DFT results

| compound | symmetry | method | result | experiment |
|---|---|---|---|---|
| Al2Mg2Po5 | P-3m1 | r2SCAN+rVV10 | crystallographic density Dx 6.49 g/cm³; energy relative to competing phases 42 meV/atom; cohesion energy 3.04 eV atom⁻¹ | - |
| Li5NCl2 | R-3m | optB86b-vdW | crystallographic density Dx 1.84 g/cm³; energy relative to competing phases 0 meV/atom | - |
| Cd2SiO4 | R-3 | DFT (r2SCAN) | crystallographic density Dx 5.29 g/cm³; energy relative to competing phases 62 meV/atom; cohesion energy 4.61 eV atom⁻¹ | - |
| SrNb2V2O11 | Cm | r2SCAN+U | crystallographic density Dx 3.86 g/cm³; energy relative to competing phases -2 meV/atom | - |
| AlY3S6 | Cmc21 | r2SCAN+rVV10 | crystallographic density Dx 3.57 g/cm³; energy relative to competing phases -2 meV/atom; cohesion energy 5.67 eV atom⁻¹ | - |
| AlInCu2Te4 | I-42m | r2SCAN+rVV10 | crystallographic density Dx 5.69 g/cm³; energy relative to competing phases 3 meV/atom; cohesion energy 3.43 eV atom⁻¹ | - |
| Zn2Zr4O | P4/mmm | DFT (r2SCAN) | crystallographic density Dx 7.00 g/cm³; energy relative to competing phases 55 meV/atom; cohesion energy 5.07 eV atom⁻¹; total DOS at the Fermi energy 0.55 per eV per atom | - |
| Ag4Pd3 | R-3m | DFT (r2SCAN) | crystallographic density Dx 11.05 g/cm³; energy relative to competing phases 7 meV/atom; cohesion energy 3.47 eV atom⁻¹; total DOS at the Fermi energy 0.42 per eV per atom | - |
| Pd2Mg5Ba | Immm | r2SCAN+rVV10 | crystallographic density Dx 4.15 g/cm³; energy relative to competing phases 14 meV/atom; cohesion energy 2.92 eV atom⁻¹; total DOS at the Fermi energy 0.54 per eV per atom | - |
| MoScO2 | C2/c | r2SCAN+U | crystallographic density Dx 5.14 g/cm³; energy relative to competing phases 277 meV/atom | - |
| Mn5Si3-type Zr5Si3 | P63/mcm | DFT (r2SCAN) | crystallographic density Dx 5.82 g/cm³; energy relative to competing phases 22 meV/atom; cohesion energy 6.17 eV atom⁻¹; total DOS at the Fermi energy 0.37 per eV per atom | density 5.9 g/cm³ |
| PtIr5 | P4/mmm | DFT (r2SCAN) | crystallographic density Dx 22.23 g/cm³; energy relative to competing phases 30 meV/atom; cohesion energy 6.85 eV atom⁻¹; total DOS at the Fermi energy 1.02 per eV per atom | - |
| CdSb4O9 | P2/c | DFT (r2SCAN) | crystallographic density Dx 6.46 g/cm³; energy relative to competing phases 101 meV/atom; cohesion energy 4.03 eV atom⁻¹ | - |
| Nb3Te2 | I4/mmm | vdW-DF-cx | crystallographic density Dx 8.08 g/cm³; energy relative to competing phases -2 meV/atom; total DOS at the Fermi energy 0.52 per eV per atom | - |
| TlSb3S5 | P21/c | r2SCAN+rVV10 | crystallographic density Dx 5.22 g/cm³; energy relative to competing phases -2 meV/atom; cohesion energy 3.27 eV atom⁻¹ | - |
| thortveitite-type Ca2As2O7 | C2/m | DFT (r2SCAN) | crystallographic density Dx 3.59 g/cm³; energy relative to competing phases 11 meV/atom; cohesion energy 4.94 eV atom⁻¹ | - |